S2Se2SnV [P-3m1], vanadium-site Cr (Cr_V), 1 of 4 replaced; rVV10; substitution energy 0.63 eV
SbSc6Se5 (010) surface [C2/m], t_film = 17.4 Å; PBEsol; surface energy 0.96 J/m²